MS-PBEl predicts that ordered Ta₁.₅Nb₀.₅Cr (P4/mmm) has a density of states within about 0.2 eV of the Fermi energy of 1.027 states/eV per atom. MACE-MPA-0 (machine-learned potential) predicts that BaAlZn2 (Fm-3m) has an elastic stiffness constant C11 of 59.05 GPa, an elastic stiffness constant C12 of 22.89 GPa and an elastic stiffness constant C44 of -15.56 GPa. PBEsol gives ordered LiTlS₀.₅Te₁.₅ (C2) a transverse elastic wave velocity in the polycrystal of 1.348 km/s and an elastic Debye temperature θ_D of 144.1 K. r²SCAN predicts that KYIn2I6 (R3) has a cell volume per atom of 46.7 Å³/atom. optB86b-vdW predicts that intermetallic TiIr₇ (Fm3̄m) has a cell volume per atom of 14.4 Å³/atom. PET-MAD-S 1.6 (machine-learned potential) predicts that Rb₂KIrCl₆ (rubidium potassium iridium chloride) (I4/m) has a cell volume per atom of 29.0 Å³/atom. PET-OMAD-S (machine-learned potential) predicts that ordered In₀.₂Al₀.₈P (I4̄) has an elastic stiffness constant C44 of 51.35 GPa, a Poisson's ratio (Hill) of 0.289, an empirically predicted hardness H_V of 5.880 GPa, an aggregate compressional wave velocity V_P of 6.676 km/s, a transverse elastic wave velocity in the polycrystal of 3.639 km/s and an elastic Debye temperature θ_D of 435.8 K. PBEsol gives intermetallic TiNb₂Mn (Immm) a density of states within about 0.2 eV of the Fermi energy of 0.878 states/eV per atom, an average electron speed at the Fermi level of 3.756 10⁵ m/s, a Voigt–Reuss–Hill shear modulus of 61.85 GPa, a Young's modulus (Voigt–Reuss–Hill average) of 166.8 GPa, a Poisson's ratio (Hill) of 0.349 and an aggregate compressional wave velocity V_P of 5.832 km/s.